DFT results

formula	symmetry	system	functional	remark	result
gas-phase ligand-exchange reaction MoOF$_{4}$ + Al(CH$_{3}$)$_{3}$ → MoO(CH$_{3}$)F$_{3}$ + Al(CH$_{3}$)$_{2}$F	-	-	r²SCAN-D4//ωB97X-D3(BJ)	not checked against measurements	reaction enthalpy at 298 K -69.9 kJ/mol
aqueous cleavage of the Si-Si bond of SiH3-SiH3 (a cluster model of silicon) by water (helped by F⁻)	-	microsolvated by 3 additional H2O, c(etchant) = 1 mol/L, direct path without an adduct	PBE0-D3(BJ)/SMD//B3LYP-D4	this method missed its lab check; rough, as its top isn't a saddle	Gibbs energy barrier at 25 °C (largest rise from the reactants or any minimum reached first) 109.9 kJ/mol; log10 of the Eyring rate per bond in s⁻¹ (25 °C, 1 mol/L of etchant) -6.5
the gas-phase reaction ReO3F → ReO3 + F	-	-	PBE0-D3(BJ)	-	Re-F distance to the leaving ligand in the reactant 1.833 Å; total Wiberg-Mayer bond order to the leaving ligand 0.66; relaxed force constant of the bond that breaks 522 N/m; Bader charge on the leaving ligand in the reactant -0.60 e; electronic dissociation energy to unrelaxed fragments 540 kJ/mol
gaseous Sn(CF3)	-	name: (trifluoromethyl)tin	ωB97M-V//ωB97X-D3(BJ)	-	Sn 5p share of the extra electron's orbital in the relaxed anion 96 %; root-mean-square radius of the extra electron's orbital in the relaxed anion 2.0 Å
W(110) slab, initially bare, with F surface coverage of 1.2 atoms per square nanometre	-	reaction F(g) → F(surface), surface area of 0.85 nm² per cell	rev-vdW-DF2//r²SCAN+rVV10	r2SCAN+rVV10 missed its lab check	mean reaction energy (from zero up to this coverage) -5.06 eV
4H-silicon carbide	P6$_{3}$mc	beryllium dopant on a silicon site (Be$_{Si}$), hexagonal Si site, spin moment 1 μB in charge state -1 and 0 μB in charge state -2	DFT-r2SCAN	such energies were too low in their lab check	vertical emission energy if radiative (electron capture at charge -1) 1.16 eV; vertical photoionization energy (hole release from charge -1) 1.45 eV
gas-phase reaction Fe(CO)4(NMe3) → Fe(CO)4 + NMe3	-	-	a collision-limit estimate on r²SCAN-D4//PBE0-D3(BJ)	not checked against measurements; a ground state's spin is unsure	log10 of an upper bound on the high-pressure rate constant in s⁻¹ (200 °C) 7.2; log10 of an upper bound on the high-pressure rate constant in s⁻¹ (300 °C) 9.5; log10 of an upper bound on the high-pressure rate constant in s⁻¹ (400 °C) 11.2
nickel monosilicide	Pnma	freestanding 0.51-nm-thick (100)-oriented thin film, 8-atomic-layer slab, both surfaces Si-terminated, unrelaxed spacing of 0.87 Å to the subsurface Ni layer, T = 300 K, transport along [010]	PBEsol on rescaled r²SCAN geometries	not checked against measurements	ballistic conductance per width 6.16 G₀/nm; ballistic conductance per cross-sectional area 0.935 ×10¹⁵ S/m²; ratio to the bulk's ballistic conductance per area 1.62; ratio to the bulk's conductivity (at the same constant relaxation time) 1.19
adsorbate-free Al (111) facet	-	surface Al atom (bonded to 9 Al, and to N of the adsorbate; 0.2 Å above the adsorbate-free surface's top heavy atom; one of 2 alike) beside intact adsorbed NH2, 0.91 nm⁻² coverage	r²SCAN ΔSCF on r²SCAN+rVV10 geometries	its lab check passed, but had no case like this	core-level Al 2p3/2 binding energy (from the Fermi level, calibrated to one measured line) 73.07 eV; core-level Al 2p3/2 binding-energy shift (relative to the substrate's own line) 0.42 eV; initial-state part of the Al 2p3/2 shift (relative to the substrate's own line) 0.40 eV; final-state (screening) part of the Al 2p3/2 shift (relative to the substrate's own line) 0.02 eV
the gas-phase dissociative electron attachment e⁻ + BCl(PH3) → B(PH3)⁻ + Cl	-	-	CCSD(T)//ωB97X-D3(BJ)	not checked against measurements; a ground state's spin is unsure; the neutral has a lower form	thermochemical threshold energy at 0 K 4.14 eV
alpha-alumina	-	fluorine–chlorine defect pair (F$_{O}$–Cl$_{O}$), defect charge of 0	DFT-r2SCAN	-	Bader charge of Al (mean over 2 atoms 2.9 Å from the defect's centre, the higher in value of 2 sorts there) 2.48 e; Bader charge of O (mean over 2 atoms 3.2 Å from the defect's centre) -1.67 e; Bader charge of O (mean over 2 atoms 3.3 Å from the defect's centre) -1.65 e; Bader charge of Al (one atom 3.4 Å from the defect's centre) 2.52 e; Bader charge of O (mean over 2 atoms 3.6 Å from the defect's centre) -1.69 e; Bader charge of Al (one atom 3.8 Å from the defect's centre) 2.49 e
amorphous InGaZnO_x (In/Ga/Zn molar ratio 4/1/1)	-	O atom (neighbours In at 2.06 Å (which has 5 O), In at 2.13 Å (5 O), In at 2.21 Å (5 O), In at 2.45 Å (5 O); 2.4 Å from the defect) at an O vacancy (charge +2; the missing O was bonded to 2 In and 2 Ga; nearest metals Ga at 2.2 Å, In at 2.3 Å, In at 2.5 Å, Ga at 2.8 Å and Zn at 3.3 Å)	r²SCAN ΔSCF	not checked against measurements; a learned potential made the glass; includes a lasting rearrangement of the glass; without the cell's charged background, about 0.2 eV higher per unit of positive charge	core-level O 1s binding-energy shift (relative to its element's mean in the defect-free film) 0.41 eV
gaseous GaH2(NEtMe)	-	name: (ethylmethylamido)dihydridogallium	binary-encounter-Bethe (BEB) theory on Hartree-Fock orbitals with an ωB97M-V threshold	not checked against measurements	total electron-impact ionization cross section at 70 eV 14.1 Å²; total electron-impact ionization cross section at 100 eV 13.8 Å²; total electron-impact ionization cross section at 200 eV 11.1 Å²; total electron-impact ionization cross section at 500 eV 6.67 Å²; total electron-impact ionization cross section at 1000 eV 4.13 Å²
the V adatom on Al-terminated D022 Al3V(101)	-	ideal cut, lowest-energy termination	DFT-PBEsol	the same calculation in r2SCAN missed its lab check on pure metals' adatoms; its lowest form is V on Al's site plus Al adatom; a lower path may exist; uses lower magnetic states in which it wasn't relaxed; this ideal face wouldn't be stable in equilibrium	migration barrier (across [010]) 2.53 eV; activation energy of diffusion, formation plus migration (across [010], stoichiometric crystal at 300 °C) 2.82 eV; saddle-point energy relative to the unreconstructed defect (across [010]) 1.81 eV
TiN(111) slab with NH groups filling all the positions that would continue the N sublattice	-	reaction N-H* + MoCl5 → N-MoCl4* + HCl, A = 0.93 nm² per cell	optB88-vdW//r²SCAN+rVV10	not checked against measurements	reaction energy (from the separated reactants to the adsorbed products) -0.66 eV; reaction energy (from the separated reactants to the separated products) -0.35 eV; reaction energy (from the separated reactants to the separated products, with the surface annealed) -2.00 eV; desorption energy of the gaseous product 0.31 eV
the gas-phase dissociative electron attachment e⁻ + CF3CHFCF3 → CF3CHCF3 + F⁻	-	parent molecule: 1,1,1,2,3,3,3-heptafluoropropane	PBE0-D3(BJ)//ωB97X-D3(BJ)	not checked against measurements	thermochemical threshold energy at 0 K 1.27 eV